First-principles data

Al3InO6 in Cm was studied in DFT-r2SCAN, where its average volume per atom equals 10.5 Å³/atom.
A nanosheet of gamma′-GaSe (3-layer) was studied in r2SCAN+rVV10, where its ionisation energy equals 5.52 eV. Experimentally, GaSe (phase not stated) has an ionisation energy of 5.4 eV.
Ga3Al3N5P in Cm was studied in DFT-HSE06, where its calculated largest gap near E_F equals 0.896 eV and its calculated HOMO-LUMO energy gap ΔE_HL equals 0.896 eV.
Within r2SCAN+SOC, the (001) surface of La3Pt2Si4 in C2/m (8.3 Å film) is found to have a mean density of states in a window of roughly ±0.2 eV centred on E_F of 0.793 states/eV per atom.
Within r2SCAN+SOC, Ta3GaC in Cmcm is found to have a mean density of states in a window of roughly ±0.4 eV centred on E_F of 0.327 states/eV per atom.
YBi2ScO6 in P1 was studied in DFT-r2SCAN, where its median optical excitation energy equals 6.750 eV and its mixing energy relative to Y3ScO6 and Bi3ScO6 in the R-3 structure equals 13.70 meV atom⁻¹.
Within r2SCAN+rVV10, Ta2WC3 in I4/mmm is found to have an average volume per atom of 10.8 Å³/atom.
A neutral Sn-on-In antisite defect (SnIn) (site 1 of 3) in Sr2Ag3In4Sn in P-4m2 (30-atom supercell) was studied in DFT-PBEsol, where its mean density of states in a window of roughly ±0.4 eV centred on E_F equals 0.391 states/eV per atom.
A neutral Al-on-Ag antisite defect (AlAg) in La3Ag2Al7 in R-3m (48-atom cell, chemical potentials of the pure elements) was studied in PET-OMAD-S (machine-learned potential), where its energy of formation equals 0.46 eV.
A neutral missing La atom (VLa) in CaLaIr in Pnma (24-atom supercell) was studied in DFT-r2SCAN, where its average outward displacement of the defect's nearest neighbors equals 0.221 angstrom and its maximum change in position of a host atom equals 0.558 angstrom.
MgCdAgInS4 in Cm was studied in DFT-HSE06, where its E_f equals -0.82 eV/atom.
Within DFT-r2SCAN, a (001)-oriented film of ScSe2 (≈10 Å thick, Se → Te substitution at the outermost Se sites) is found to have a calculated minimum direct band gap of 0.685 eV.
A (11-20) slab of Nb3PdS6 in R-3 (5.8 Å thin film) was studied in DFT-r2SCAN, where its mean nearest-neighbor separation equals 2.407 angstrom, its distance between the top and bottom atomic planes of the slab equals 5.194 angstrom and its min. internuclear distance equals 2.391 angstrom.
Within DFT-r2SCAN, a neutral missing S atom (VS) in a sheet of Ta2CS2 (35-atom supercell) is found to have a mean density of states in a window of roughly ±0.4 eV centred on E_F of 0.246 states/eV per atom.
Within DFT-HSE06, a neutral missing F atom (VF) (site 3 of 6) in a sheet of ZnBi2F12 (30-atom cell, chemical potentials of the pure elements) (remark: doubtful: it includes the strain energy of another functional's geometry) is found to have an energy of formation of 2.06 eV.
Y6GaTe5 in C2/m was studied in DFT-r2SCAN, where its lattice constant a equals 7.551 angstrom, its length of lattice vector b equals 13.01 angstrom and its lattice constant c equals 7.528 angstrom.
Within DFT-r2SCAN, MnCr2GeSe6 in R3 is found to have a lattice constant a of 6.475 angstrom and a lattice constant c of 17.33 angstrom.
Within DFT-PBEsol, a neutral missing Rh atom (VRh) in Rh2AgZn3 in P4/mmm (24-atom supercell) is found to have a mean density of states in a window of roughly ±0.4 eV centred on E_F of 0.315 states/eV per atom.
Within DFT-HSE06, A15 V3As in Pm-3n is found to have a calculated bandgap energy of 0.00 eV. As measured, it has a band gap of 0 eV (A15, a metal, no gap).
Within DFT-PBEsol, the (101) surface of GdNbO4 in I41/a (4.7 Å film) is found to have a maximum atom-resolved spin moment of 6.801 μ_B.
Within MACE-MPA-0 (machine-learned potential), Rb2VCl3F in Immm (remark: not the ground state) is found to have a G_Hill of 12.80 GPa, an isotropic Young's modulus in the Voigt–Reuss–Hill (VRH) scheme of 32.81 GPa, a Hill-averaged Poisson ratio of 0.281, a polycrystalline P-wave velocity of 3.686 km/s, a transverse wave speed c_T in a polycrystalline solid of 2.032 km/s and a Debye temperature from elastic constants of 226.0 K.
A neutral O vacancy (next to 2 Fe and 2 Zr) in Fe2ZrO5 in Cmcm (48-atom cell, from the pure elements) was studied in DFT-PBEsol (remark: doubtful), where its energy of formation equals 4.73 eV.
A (100) slab of SrRh2Sn2 in I4/mmm (6.6 Å thin film) was studied in HISS, where its calculated bandgap energy equals 0.00 eV.
Ba3Mg2Zn in P4/mmm was studied in optB88-vdW, where its mean density of states in a window of roughly ±0.4 eV centred on E_F equals 0.957 states/eV per atom.